Computed values

Within hybrid DFT (HSE06), PtNi2Ga3 (P4/mmm) is found to have an incompressibility of 175 GPa. MgCdZnTe3 (P63mc) was studied in PET-OMAD-S (machine-learned potential), where its incompressibility equals 40 GPa. Within DFT (PBEsol), Mn6ZnGaSn4 (P6/mmm) is found to have an incompressibility of 88 GPa. VB3 (C2/m) was studied in DFT (PBEsol), where its incompressibility equals 279 GPa. LiAgZnIn (F-43m) was studied in PET-OMAD-S (machine-learned potential), where its incompressibility equals 65 GPa. Within AM05, ordered Cd0.25Hg0.75S0.25Te0.75 (Amm2) is found to have an incompressibility of 41 GPa. Within hybrid DFT (HSE06), RbAgTiF6 (P312) is found to have an incompressibility of 20 GPa. PdCuAsO (P4/nmm) was studied in DFT (PBEsol), where its incompressibility equals 98 GPa. Within MACE-MPA-0 (machine-learned potential), Ti2Cr2C3 (C2/m) is found to have an incompressibility of 191 GPa. Within DFT (PBEsol), ordered Ba0.5Ca0.5AgP (P-3m1) is found to have an incompressibility of 64 GPa. Within MACE-MPA-0 (machine-learned potential), CaRuO4 (I41/a) is found to have an incompressibility of 62 GPa. CsCaH2F (P4/mmm) was studied in PET-MAD-S 1.6+D3(BJ) (machine-learned potential), where its incompressibility equals 32 GPa. Within MACE-MPA-0 (machine-learned potential), Sc2AuAl3 (R-3m) is found to have an incompressibility of 109 GPa. Within DFT (PBEsol), ordered LaSc0.5In0.5N2 (P4/mmm) is found to have an incompressibility of 143 GPa. ZrCuIn5 (P4/mmm) was studied in DFT (PBEsol), where its incompressibility equals 78 GPa. TiTaPtAl5 (P4/mmm) was studied in DFT (PBEsol), where its incompressibility equals 142 GPa.